{"compound": "amorphous HfO2 with 6.7 OH per nm²", "system": "tetrakis(ethylmethylamido)hafnium adsorbed on a full inhibitor layer of ethanol (bound by EtOH + OH* → C2H5O* + H2O; 5.9 per nm²), 1.19 nm² cell, gas at 10 Pa", "method": "transition-state theory on rev-vdW-DF2//r2SCAN+rVV10", "remark": "not checked against measurements; crowded by its periodic images; one patch of a glass that a learned potential made; with estimated vibrations", "log10 of the equilibrium fractional coverage by the intact molecule at 250 °C, ignoring reactions": -9.4}
{"compound": "clean TiN(100) surface", "system": "(dimethylamino)dimethyl(octyl)silane adsorbed, 10 Pa gas pressure, 1.78 nm² cell", "method": "transition-state theory on rev-vdW-DF2//r2SCAN+rVV10", "remark": "not checked against measurements; crowded by its periodic images", "log10 of the equilibrium fractional coverage by the intact molecule at 250 °C, ignoring reactions": -3.0}
{"compound": "amorphous SiO2 with 4.1 OH per 100 Å² of surface", "system": "trimethylgallium adsorbed on a full inhibitor layer of (dimethylamino)trimethylsilane (bound by SiMe3(NMe2) + H* → SiC3H9* + C2H7N; 2.8 per nm²), less one molecule per cell,, 10 Pa gas pressure, 1.45 nm² cell", "method": "transition-state theory on ωB97M-V//r2SCAN+rVV10", "remark": "not checked against measurements; one patch of a glass that a learned potential made; the slab has a lower form; with estimated vibrations", "log10 of the equilibrium fractional coverage by the intact molecule at 250 °C, ignoring reactions": -8.7}
{"compound": "(2×2) oxygen-covered Ru(0001) surface (¼ ML in threefold hcp sites)", "system": "MoO2Cl2 adsorbed on a full inhibitor layer of (dimethylamino)trimethylsilane (bound by SiMe3(NMe2) → SiC3H9* + C2H6N*; 1.1 per nm²), 10 Pa gas pressure, 1.76 nm² cell", "method": "transition-state theory on optB88-vdW//r2SCAN+rVV10", "remark": "not checked against measurements; the inhibitors move aside, over an unknown barrier; with estimated vibrations", "log10 of the equilibrium fractional coverage by the intact molecule at 400 °C, ignoring reactions": -3.9}
{"compound": "W(110) (clean surface)", "system": "tris(methylcyclopentadienyl)yttrium adsorbed on a full inhibitor layer of aniline (bound by aniline → C6H6N* + ½ H2; 2.7 per nm²), 10 Pa gas pressure, 1.48 nm² cell", "method": "transition-state theory on optB88-vdW//r2SCAN+rVV10", "remark": "not checked against measurements; with estimated vibrations", "log10 of the equilibrium fractional coverage by the intact molecule at 250 °C, ignoring reactions": -3.4}